## C7H10CuF6NS2 in C2/c
r2SCAN+SOC results
spin splitting of the valence band: 0.00 meV
valence-band spin-splitting strength α_v: 0.00 eV Å
spin-orbit-induced spin splitting in the conduction band: 0.00 meV
spin-splitting parameter α of the conduction band: 0.00 eV Å

## P2TeO7 in P-1
r2SCAN results
zz component of the Te electric-field-gradient tensor in its principal axis system: -32.8 ×10²¹ V/m²
(V_xx − V_yy)/V_zz at the Te site: 0.08